{"compound": "K3NpO4(OH)2·2H2O", "space_group": "#14", "system": "temp. 300 K", "method": "r²SCAN", "percent 4-phonon contribution to τ⁻¹ of heat-carrying phonons": 8, "percentage contribution of tunneling to thermal conductivity": 32}
{"compound": "AuIrS2", "space_group": "#166", "system": "193Ir Mössbauer effect", "method": "r²SCAN", "Ir Mössbauer ΔE_Q [mm/s]": 2.24, "electric field gradient (EFG) V_zz at iridium nuclei [×10²¹ V/m²]": 14.6, "quadrupole asymmetry parameter for iridium": 0.00}
{"compound": "Ca2O4Sn", "space_group": "#55", "system": "nitrogen atom occupying an oxygen lattice site (NO), 4g position, fractional coordinates 0.23, 0.05, 0, growth environment where the defect forms most readily", "method": "r2SCAN with HSE06 band edges", "defect formation energy at the valence band maximum (q = +3) [eV]": -0.93, "defect formation energy at the valence band maximum (q = +2) [eV]": -0.06}
{"compound": "CdIn4P4S", "space_group": "R3m", "method": "HSE06+SOC", "intrinsic σ/τ along the a axis at 600 K [×10¹⁸ per Ω m s]": 1.4e-05, "intrinsic electrical conductivity in the c direction divided by the relaxation time at 600 K [×10¹⁸ per Ω m s]": 1.2e-05}
{"compound": "B12BaH12", "space_group": "#159", "system": "temp. 300 K", "method": "r²SCAN", "cutoff frequency for 50% of the phonon heat transport [cm^-1]": 43, "cutoff frequency for 90% of the phonon heat transport [cm^-1]": 75}
{"compound": "Ca3AuZn", "space_group": "C2/m", "method": "r²SCAN", "electric field gradient (EFG) V_zz at gold nuclei [×10²¹ V/m²]": -5.15, "quadrupole asymmetry parameter for gold": 0.10, "magnitude of the Au quadrupole coupling constant [MHz]": 68.1, "highest-frequency Au NQR line [MHz]": 34.1}
{"compound": "AuFePd2", "space_group": "#123", "method": "r2SCAN+SOC", "orbital magnetic moment of iron with spins along the b axis [Bohr magnetons]": 0.053, "orbital magnetic moment of palladium with spins along the b axis [Bohr magnetons]": 0.028, "iron orbital moment m_orb for S ∥ a [Bohr magnetons]": 0.044}
{"compound": "MgGeAs2(001) on a Ge(100) substrate, lattice match 3", "method": "r2SCAN+rVV10", "work of separation (WoS) [J m-2]": 1.30, "interface dipole [eV]": 0.13}
{"compound": "Si3Y4Zn", "space_group": "#25", "method": "r²SCAN", "electric field gradient (EFG) V_zz at zinc nuclei [×10²¹ V/m²]": -1.79, "quadrupole asymmetry parameter for zinc": 0.17, "magnitude of the Zn quadrupole coupling constant [MHz]": 5.28, "highest-frequency Zn NQR line [MHz]": 1.57}
{"compound": "BaMg3N4Ti", "space_group": "#8", "system": "barium vacancy (VBa), growth conditions giving the lowest defect formation energy", "method": "r2SCAN with HSE06 band edges", "defect formation energy at the valence band maximum (q = +2) [eV]": 3.71}
{"compound": "B2O5SrZn", "space_group": "#5", "method": "r²SCAN", "root-mean-square displacement of strontium atoms along a at 298 K [Å]": 0.091, "√⟨u_b²⟩ of Sr at 298 K [Å]": 0.117, "u_rms of Sr along c at 298 K [Å]": 0.092, "root-mean-square displacement of zinc atoms along a at 298 K [Å]": 0.086, "√⟨u_b²⟩ of Zn at 298 K [Å]": 0.084, "u_rms of Zn along c at 298 K [Å]": 0.150}
{"compound": "Hf3ZrO8", "space_group": "I-42m", "system": "Hf vacancy, site 4d at 0 0.5 0.25, in the growth that favours it most", "method": "r2SCAN with HSE06 band edges", "remark": "From another starting structure this defect rearranged the whole cell, so a lower form exists, its energies are upper limits, and its levels may be wrong", "defect formation energy at the valence band maximum (q = 0) [eV]": 5.76, "defect formation energy at the valence band maximum (q = -4) [eV]": 12.87}
{"compound": "BIrRh2Zr", "space_group": "#123", "method": "r²SCAN", "quadrupole asymmetry parameter for rhodium": 0.49}
{"compound": "margarite (Al4CaH2O12Si2)", "system": "n-type conduction", "method": "HSE06+SOC", "thermopower at 300 K for a doping level of 1e+18 cm⁻³ [μV K⁻¹]": -386, "thermopower at 300 K for a doping level of 1e+19 cm⁻³ [μV K⁻¹]": -198, "thermopower at 300 K for a doping level of 1e+20 cm⁻³ [μV K⁻¹]": -59}
{"compound": "Sn4SrTe5", "space_group": "#71", "method": "HSE06+SOC", "Seebeck coefficient S of the undoped material at 900 K [μV K⁻¹]": 16}
{"compound": "MnPd6Au2", "space_group": "P-1", "method": "r²SCAN", "electric field gradient (EFG) V_zz at gold nuclei [×10²¹ V/m²]": 4.92, "quadrupole asymmetry parameter for gold": 0.38}